Computed values

crystal	space group	case	theory	remark	result
MoFe4	I4/m	-	DFT-LDA	doubtful	density of electronic states g(E) within roughly 0.4 eV on either side of the Fermi level 0.714 states/eV per atom; spin polarisation in the vicinity of the Fermi level 2.74 %; largest atomic spin magnetic moment 2.262 μB
Nb2CN	Cmc21	B substituting for N, 1 in 8	HSE06 hybrid DFT	-	density of electronic states g(E) within roughly 0.4 eV on either side of the Fermi level 0.459 states/eV per atom
ε-Fe5Al8	-	Al-site Tl (TlAl) (12-fold site), sublattice concentration 1/16	GGA-PBEsol	-	density of electronic states g(E) within roughly 0.4 eV on either side of the Fermi level 0.540 states/eV per atom; spin polarisation in the vicinity of the Fermi level -50.27 %; total spin moment per cell 14.92 μB; largest atomic spin magnetic moment 1.827 μB
luzonite Cu3AsS4	-	-	vdW-DF-cx	doubtful: the average over energy may be far from the value at the Fermi level itself, and can even change the other way	density of electronic states g(E) within roughly 0.4 eV on either side of the Fermi level 0.208 states/eV per atom